Computed values

According to vdW-DF2, EtNH2 adsorbed on bare Co(0001) (associative (non-dissociative) adsorption at 1.19 nm⁻²) has a shortest bond from adsorbate N to surface Co of 2.19 Å.

At the rev-vdW-DF2 level, SiH3N(C(CH3)(NCH3))(CH3) adsorbed on Co/Si-terminated CoSi(100) (remark: some starts fell apart, so it may be short-lived) shows a shortest bond from adsorbate N to surface Co of 1.95 Å, a shortest bond from adsorbate N to surface Si of 2.02 Å, a shortest bond from adsorbate Si to surface Co of 2.18 Å, a shortest bond from adsorbate Si to surface Si of 2.74 Å, a shortest bond from adsorbate H to surface Co of 1.52 Å and a longest C-N bond length within the adsorbate of 1.49 Å.